Computed values

Compound; Case; Method; Remark; Result
clean Ru(0001); "O atom (in Cl3MoO; bonded to Mo, and to Ru of the surface) of the adsorbed product of the step MoOCl4 → MoOCl3* + Cl*, adsorbed at a surface density of 0.99 × 10¹⁴ per cm²"; RPBE ΔSCF on r2SCAN+rVV10 geometries; "not checked against measurements; the product may have lower forms"; BE(O 1s) + Φ(adsorbate-free surface) − BE(O 1s, O bonded to Mo in MoOCl4 gas) -4.09 eV
C interstitial inside the layer of free-standing monolayer 2H-MoS2; -; HSE; "the same atoms are lower as another defect; not checked against measurements"; formation energy when neutral (from graphite) 5.06 eV
α-cristobalite SiO2(101) with 4.9 single silanols per nm²; "O atom (in C3H11HfO3Si; bonded to H and Hf; accepting an H bond from O; one of 2 alike) of the adsorbed product of the step Hf-O-H* + SiMe3(NMe2) → Hf-O-SiMe3* + HNMe2 (earlier: HfCl4 binds at O-H and loses Cl as HCl, then H2O replaces the grafted group's Cl with OH, releasing HCl (three times)), coverage 0.61 per nm²"; PBEsol ΔSCF on r2SCAN+rVV10 geometries; "its lab check passed, but had no case like this; the product may have lower forms"; "O 1s binding energy (referenced to the vacuum level of the adsorbate-free surface, calibrated to one measured line) 537.66 eV; ΔBE(O 1s) vs. the substrate peak -0.29 eV"
amorphous Al2O3 with 7.2 OH per nm²; "surface Al atom (bonded to 4 O; 3.4 Å below the adsorbate-free surface's top heavy atom) beside intact adsorbed MoF6, coverage 0.90 per nm²"; r2SCAN ΔSCF on r2SCAN+rVV10 geometries; "its lab check passed, but had no case like this; one small patch, and a learned potential made the glass; the surface is metastable, as it has a lower form; includes a rearrangement of the slab; at best metastable, as a reacted form is lower; a bond of the surface opens"; "ΔBE(Al 2p3/2) vs. the substrate peak 0.75 eV; initial-state contribution to the Al 2p3/2 core-level shift relative to the substrate peak 0.63 eV; Al 2p3/2 core-level shift from the substrate line (final-state part only) 0.12 eV"